formula  space group  case  functional  surface energy σ [J m⁻²]
orthorhombic GaAl2PAs2 (100) surface  Immm  7.2 Å slab  r²SCAN  0.58